[Ta(C₆H₄O₂)₂(OH)(H₂O)₂] species in an aqueous medium, pentagonal bipyramidal, singlet, ligand bound by 4 phenolic O; ligand, in any protonation state: catecholate by ωB97M-V/SMD//B3LYP-D4 with no outer waters -> intrinsic atomic orbital charge on Ta 1.98 e, mean intrinsic atomic orbital charge per catecholate ligand -1.02 e, mean intrinsic atomic orbital charge per water ligand 0.21 e, intrinsic atomic orbital charge on the hydroxide ligand -0.36 e, intrinsic atomic orbital charge on the most positive H 0.449 e